formula; symmetry; theory; result
Co2Rh3Ir4; C2/m; DFT-r2SCAN; "EFG V_zz (Co) -2.23 ×10²¹ V/m²; EFG asymmetry (Co) 0.76; magnitude of e²qQ/h at the Co site 22.6 MHz; highest ν_NQR(Co) 4.55 MHz"
Sc4In3Al; P4/mmm; DFT-r2SCAN; "EFG V_zz (Al) -2.56 ×10²¹ V/m²; EFG asymmetry (Al) 0.00; magnitude of e²qQ/h at the Al site 9.06 MHz; highest ν_NQR(Al) 2.72 MHz"